Simulation summary

formula & symmetry & functional & remark & ΔE_mix vs. P-31m Ag3O and P-31m Cu3O [meV atom⁻¹] \\
\hline
monoclinic AgCu5O2 & Cm & r2SCAN & doubtful: the cell and its end members may not have kept one structure & 18.40 \\